compound, system, functional, remark, result
a shorted capacitor of polar (Pca21) Hf0.5Zr0.5O2 (001) between Mo(110) electrodes, "8 cation planes thick, ordered alloy, bcc Mo strained to fit the film, abrupt single-domain model, polarization counted from cubic fluorite, with 1/2 O removed for each outermost cation at its top interface, polarized away from the top interface, planes counted from the interface that the polarization points away from", r2SCAN+rVV10, not checked against measurements, mean cation Bader charge in cation plane 7 2.66 e; mean cation Bader charge in cation plane 8 2.26 e
"shorted parallel-plate capacitor made of (0001)-oriented WZ Ga0.67Sc0.33N and (111)-oriented, titanium-terminated TiN electrodes", "8 cation planes thick, ordered alloy with zigzag chains of the rarer cation, rock-salt TiN strained to fit the film, single domain, planes counted from the interface that the polarization points away from", r2SCAN+rVV10, not checked against measurements; an interface reacted, mean cation Bader charge in cation plane 7 1.25 e; mean cation Bader charge in cation plane 8 0.63 e
a shorted capacitor of wurtzite Al0.67Sc0.33N (0001) between SrO-ended SrNbO3(001) electrodes, "8 cation planes thick, ordered alloy with zigzag chains of the rarer cation, cubic perovskite SrNbO3 strained to fit the film, abrupt single-domain model, planes counted from the interface that the polarization points away from", r2SCAN+rVV10, not checked against measurements; an electrode reconstructed, mean cation Bader charge in cation plane 7 2.20 e; mean cation Bader charge in cation plane 8 2.20 e
polar orthorhombic Hf0.5Zr0.5O2(001) thin film (space group Pca2_1) with copper (001) top and bottom electrodes shorted together, "8 cation layers, ordered alloy, fcc Cu strained to match the film, abrupt interfaces, single domain, polarization referenced to cubic fluorite, layers numbered along the polarization direction", r2SCAN+rVV10, not checked against measurements, mean cation Bader charge in cation plane 7 2.68 e; mean cation Bader charge in cation plane 8 2.45 e
orthorhombic (Pca2_1) Hf0.5Zr0.5O2(001) ferroelectric capacitor with Pt(111) electrodes at zero bias, "8 cation planes thick, ordered alloy, fcc Pt strained to fit the film, abrupt single-domain model, polarization counted from cubic fluorite, polarized from bottom to top, with one O moved from the film's outermost layer into the electrode at the top interface, one per 53 Å², neutral cell, planes counted from the interface that the polarization points away from", r2SCAN+rVV10, not checked against measurements; the electrode is strained by up to 5.7%, mean cation Bader charge in cation plane 7 2.67 e; mean cation Bader charge in cation plane 8 2.44 e
a shorted capacitor of tetragonal (P4mm) BaTiO3 (001) between SrO-ended SrRuO3(001) electrodes, "17 cation planes thick, ending in TiO2, at -1% biaxial strain, cubic perovskite SrRuO3 strained to fit the film, abrupt single-domain model, planes counted from the interface that the polarization points away from", r2SCAN+rVV10, not checked against measurements, mean cation Bader charge in cation plane 7 2.29 e; mean cation Bader charge in cation plane 8 1.56 e; mean cation Bader charge in cation plane 9 2.29 e; mean cation Bader charge in cation plane 10 1.56 e; mean cation Bader charge in cation plane 11 2.29 e; mean cation Bader charge in cation plane 12 1.56 e
a shorted capacitor of tetragonal (P4mm) BaTiO3 (001) between Rh-ended RhAl(001) electrodes, "16 cation planes thick, ending in TiO2 below and BaO above, CsCl-type RhAl strained to fit the film, abrupt single-domain model, polarized toward the top interface, planes counted from the interface that the polarization points away from", r2SCAN+rVV10, not checked against measurements; the electrode is strained by up to 5.7%, mean cation Bader charge in cation plane 7 2.29 e; mean cation Bader charge in cation plane 8 1.56 e; mean cation Bader charge in cation plane 9 2.28 e; mean cation Bader charge in cation plane 10 1.56 e; mean cation Bader charge in cation plane 11 2.28 e; mean cation Bader charge in cation plane 12 1.56 e
short-circuited LaNiO3/BaTiO3/LaNiO3 (001) capacitor with a tetragonal P4mm film and LaO-terminated electrodes, "17 cation planes thick, ending in TiO2, cubic perovskite LaNiO3 strained to fit the film, abrupt single-domain model, planes counted from the interface that the polarization points away from", r2SCAN+rVV10, not checked against measurements, mean cation Bader charge in cation plane 7 2.30 e; mean cation Bader charge in cation plane 8 1.56 e; mean cation Bader charge in cation plane 9 2.30 e; mean cation Bader charge in cation plane 10 1.56 e; mean cation Bader charge in cation plane 11 2.30 e; mean cation Bader charge in cation plane 12 1.56 e
(0001)-oriented wurtzite Al0.67Sc0.33N between shorted (001)-oriented aluminum electrodes, "monodomain layer 8 cation planes thick, lower-fraction cation ordered into zigzag chains, abrupt junctions, fcc Al strained to be commensurate with the layer, plane index rising toward the interface P points to", r2SCAN+rVV10, not checked against measurements; an electrode reconstructed, mean cation Bader charge in cation plane 7 2.22 e; mean cation Bader charge in cation plane 8 2.05 e
shorted capacitor of wurtzite Al0.67Sc0.33N (0001) on Pt(111) and under Al(111), "8 cation planes thick, ordered alloy with zigzag chains of the rarer cation, fcc Pt and fcc Al strained to fit the film, abrupt single-domain model, polarized toward the top interface, planes counted from the interface that the polarization points away from", r2SCAN+rVV10, not checked against measurements, mean cation Bader charge in cation plane 7 2.23 e; mean cation Bader charge in cation plane 8 2.07 e
a shorted capacitor of wurtzite AlN (0001) between MoSi2(110) electrodes, "8 cation planes thick, tetragonal MoSi2 strained to fit the film, abrupt single-domain model, planes counted from the interface that the polarization points away from", r2SCAN+rVV10, not checked against measurements; an electrode reconstructed, mean cation Bader charge in cation plane 7 2.40 e; mean cation Bader charge in cation plane 8 2.26 e
"short-circuited Fe/BaTiO3/Fe heterostructure (tetragonal P4mm film, all layers (001)-oriented)", "17 cation planes thick, ending in BaO, bcc Fe strained to fit the film, abrupt single-domain model, planes counted from the interface that the polarization points away from", r2SCAN+rVV10, not checked against measurements, mean cation Bader charge in cation plane 7 1.56 e; mean cation Bader charge in cation plane 8 2.28 e; mean cation Bader charge in cation plane 9 1.56 e; mean cation Bader charge in cation plane 10 2.28 e; mean cation Bader charge in cation plane 11 1.56 e; mean cation Bader charge in cation plane 12 2.28 e
tetragonal P4mm KNbO3(001) slab between two Ru-terminated RuAl(001) contacts held at the same potential, "abrupt interfaces, CsCl-type RuAl strained to match a single-domain, NbO2-terminated film of 17 cation planes, numbered from the film face carrying negative bound charge", r2SCAN+rVV10, not checked against measurements; the electrode is strained by up to 5.8%, mean cation Bader charge in cation plane 7 2.86 e; mean cation Bader charge in cation plane 8 0.83 e; mean cation Bader charge in cation plane 9 2.86 e; mean cation Bader charge in cation plane 10 0.83 e; mean cation Bader charge in cation plane 11 2.86 e; mean cation Bader charge in cation plane 12 0.83 e
a shorted capacitor of polar (Pca21) Hf0.5Zr0.5O2 (001) between W(110) electrodes, "8 cation planes thick, ordered alloy, bcc W strained to fit the film, abrupt single-domain model, polarization counted from cubic fluorite, with 1/2 N added for each outermost cation at its top interface, polarized away from the top interface, planes counted from the interface that the polarization points away from", r2SCAN+rVV10, not checked against measurements, mean cation Bader charge in cation plane 7 2.66 e; mean cation Bader charge in cation plane 8 2.29 e
a shorted capacitor of wurtzite Al0.67Sc0.33N (0001) between Zr-ended ZrN(111) electrodes, "8 cation planes thick, ordered alloy with zigzag chains of the rarer cation, rock-salt ZrN strained to fit the film, abrupt single-domain model, planes counted from the interface that the polarization points away from", r2SCAN+rVV10, not checked against measurements, mean cation Bader charge in cation plane 7 2.22 e; mean cation Bader charge in cation plane 8 1.46 e
a shorted capacitor of wurtzite AlN (0001) between Pt(001) electrodes, "8 cation planes thick, fcc Pt strained to fit the film, abrupt single-domain model, planes counted from the interface that the polarization points away from", r2SCAN+rVV10, not checked against measurements, mean cation Bader charge in cation plane 7 2.40 e; mean cation Bader charge in cation plane 8 2.34 e
"shorted parallel-plate capacitor made of (0001)-oriented WZ GaN and (111)-oriented, hafnium-terminated HfN electrodes", "8 cation planes thick, rock-salt HfN strained to fit the film, single domain, planes counted from the interface that the polarization points away from", r2SCAN+rVV10, not checked against measurements; an interface reacted, mean cation Bader charge in cation plane 7 1.36 e; mean cation Bader charge in cation plane 8 0.24 e
tetragonal P4mm BaTiO3(001) slab between two Co-terminated CoAl(001) contacts held at the same potential, "abrupt interfaces, CsCl-type CoAl strained to match a single-domain, TiO2-terminated film of 17 cation planes, numbered from the film face carrying negative bound charge", r2SCAN+rVV10, not checked against measurements, mean cation Bader charge in cation plane 7 2.30 e; mean cation Bader charge in cation plane 8 1.56 e; mean cation Bader charge in cation plane 9 2.30 e; mean cation Bader charge in cation plane 10 1.56 e; mean cation Bader charge in cation plane 11 2.30 e; mean cation Bader charge in cation plane 12 1.56 e
"MFM capacitor at V = 0 (film: Pca21 Hf0.5Zr0.5O2 (001), both electrodes: TiN (111) with Ti termination)", "8 cation planes thick, ordered alloy, at +2% biaxial strain, rock-salt TiN strained to fit the film, abrupt single-domain model, polarization counted from cubic fluorite, planes counted from the interface that the polarization points away from", r2SCAN+rVV10, not checked against measurements, mean cation Bader charge in cation plane 7 2.61 e; mean cation Bader charge in cation plane 8 1.85 e
"short-circuited Ag/BaTiO3/Ag heterostructure (tetragonal P4mm film, all layers (001)-oriented)", "17 cation planes thick, ending in BaO, fcc Ag strained to fit the film, abrupt single-domain model, planes counted from the interface that the polarization points away from", r2SCAN+rVV10, not checked against measurements, mean cation Bader charge in cation plane 7 1.56 e; mean cation Bader charge in cation plane 8 2.30 e; mean cation Bader charge in cation plane 9 1.56 e; mean cation Bader charge in cation plane 10 2.30 e; mean cation Bader charge in cation plane 11 1.56 e; mean cation Bader charge in cation plane 12 2.30 e
"shorted parallel-plate capacitor made of (0001)-oriented WZ AlN and (111)-oriented, carbon-terminated TiC electrodes", "8-cation-layer film, NaCl-type TiC coherently strained to it, single domain, atomically abrupt interfaces, polarization pointing from layer 1 to the last layer", r2SCAN+rVV10, not checked against measurements, mean cation Bader charge in cation plane 7 2.40 e; mean cation Bader charge in cation plane 8 2.38 e
orthorhombic (Pca2_1) Hf0.5Zr0.5O2(001) ferroelectric capacitor with Ir(110) electrodes at zero bias, "8 cation layers, ordered alloy, fcc Ir strained to match the film, abrupt interfaces, single domain, polarization referenced to cubic fluorite, layers numbered along the polarization direction", r2SCAN+rVV10, not checked against measurements, mean cation Bader charge in cation plane 7 2.67 e; mean cation Bader charge in cation plane 8 2.45 e
"short-circuited Pt/PbTiO3/Pt heterostructure (tetragonal P4mm film, all layers (001)-oriented)", "21 cation planes thick, ending in TiO2, fcc Pt strained to fit the film, abrupt single-domain model, planes counted from the interface that the polarization points away from", r2SCAN+rVV10, not checked against measurements, mean cation Bader charge in cation plane 7 2.29 e; mean cation Bader charge in cation plane 8 1.43 e; mean cation Bader charge in cation plane 9 2.29 e; mean cation Bader charge in cation plane 10 1.43 e; mean cation Bader charge in cation plane 11 2.29 e; mean cation Bader charge in cation plane 12 1.43 e
PbZr0.5Ti0.5O3(001) slab in the tetragonal P4mm phase between two O-terminated RuO2(101) contacts held at equal potential, "11 cation planes thick, ending in PbO, ordered alloy, rutile RuO2 strained to fit the film, single domain, planes counted from the interface that the polarization points away from", r2SCAN+rVV10, not checked against measurements; the electrode is strained by up to 5.5%; an interface reacted, mean cation Bader charge in cation plane 7 1.40 e; mean cation Bader charge in cation plane 8 2.46 e; mean cation Bader charge in cation plane 9 1.39 e; mean cation Bader charge in cation plane 10 2.47 e; mean cation Bader charge in cation plane 11 1.33 e